Y8SiTe3Se3 in R-3m was studied in r²SCAN+rVV10, where its average QTAIM charge of Y equals 1.54 e, its average QTAIM charge of Si equals -2.28 e, its average QTAIM charge of Te equals -1.58 e and its average QTAIM charge of Se equals -1.78 e.

IrSb<sub>2</sub> in #58 was studied in DFT-r2SCAN, where its Ir 5d projected DOS at the Fermi level (states/eV per Ir atom) equals 0.31, its Sb 5s projected DOS at the Fermi level (states/eV per Sb atom) equals 0.018 and its Sb 5p projected DOS at the Fermi level (states/eV per Sb atom) equals 0.27.

Within r²SCAN+rVV10 shifted to the HSE06 gap, C<sub>15</sub>H<sub>12</sub>ClNO<sub>5</sub> in #2 is found to have a direct absorption edge (α = 1 μm⁻¹) of 3.35 eV, a computed absorption onset relative to the band gap of 0.00 eV, a direct absorption edge (α = 10 μm⁻¹) of 3.88 eV, a direct-transition absorption coefficient α(589 nm) of 0.00 per μm and an ideal solar conversion efficiency of a 0.5 micron thick PV cell without phonon-assisted absorption of 2.0 %.

BaCrF<sub>5</sub> in #15 was studied in r²SCAN+U shifted to the HSE06 gap, where its refractive index in the long-wavelength limit equals 1.47, its electronic dielectric constant equals 2.16, its refractive index at 589 nm equals 1.48, its long-wavelength Δn equals 0.032, its optical anisotropy Δn (589 nm) equals 0.034 and its V<sub>d</sub> equals 71.